DFT results

Br₃InTl (R3); evGW0@PBEsol; calculated Eg: 2.3 eV
Pd₃Si (Pm3̄m); HSE06; calculated Eg: 0.0 eV